Calculated properties

r²SCAN gives a scandium-for-aluminum substitution (Sc_{Al}) in cubic PdAl₂ intermetallic [Fm-3m] (sublattice concentration 1/16) a density of electronic states g(E) within roughly 0.4 eV on either side of the Fermi level of 0.393 states/eV per atom.
MVS gives tetragonal cadmium cobalt oxide (CdCoO₂) [P4/mmm] a net magnetic moment μ of 0.8 μB/atom.
GGA-PBEsol predicts that the (10-10) surface of hexagonal MnSn intermetallic [P6/mmm] (12.3 Å thin film) has a density of electronic states g(E) within roughly 0.2 eV on either side of the Fermi level of 0.698 states/eV per atom, a degree of spin polarisation around EF of -9.25 % and a maximum site-projected spin moment of 2.552 μ_B.
r²SCAN predicts that a neutral missing gallium atom (V_{Ga}) (site 6 of 8) in a sheet of Ga₄Te₂SeS (simulation box of 32 atoms) (remark: doubtful) has a vacuum work function of 5.3 eV.
SOGGA gives Cl substituting for F in CaTiF6 [Fm-3m] (1 in 24) (remark: doubtful: it includes the strain energy of another functional's geometry) a substitution energy of 2.7 eV.
PET-MAD-S 1.6 (machine-learned potential) predicts that SrAu5Zn [I-4m2] has a cell volume per atom of 20 Å³ per atom.
MACE-MPA-0 (machine-learned potential) predicts that a neutral antimony antisite on the gallium site (Sb_{Ga}) in orthorhombic strontium gallium antimonide (Sr₅Ga₂Sb) [Fmmm] (supercell size: 32 atoms, reference: pure elements) has a ΔEf of -1.5 eV.
r²SCAN gives Co3AgCu3 [R3m] an a of 2.577 Å, a length of lattice vector c of 44.19 Å, a volumetric mass density of 9.320 g/cm3, an average nearest-neighbor distance of 2.505 Å and a minimum interatomic distance of 2.462 Å.